Compound & Space group & Case & Functional & Remark & Result \\
\hline
A15 V3Sn & Pm-3n & -1.5% uniaxial strain along [110] & PBEsol+SOC & - & density of states within about 0.2 eV of the Fermi energy 1.587 states/eV per atom \\
WMoIrPt & Pmmm, orthorhombic & - & r2SCAN+SOC & - & density of states within about 0.2 eV of the Fermi energy 0.544 states/eV per atom; ⟨vF⟩ 5.013 10⁵ m/s \\
IrPt & Pmma, orthorhombic & constrained to the CoPt lattice & r²SCAN & - & density of states within about 0.2 eV of the Fermi energy 1.361 states/eV per atom \\
WCu5 & R32 & - & PBEsol+SOC & doubtful: the cells may be in different spin or electronic states, so their differences needn't come from the stated change & density of states within about 0.2 eV of the Fermi energy 0.859 states/eV per atom \\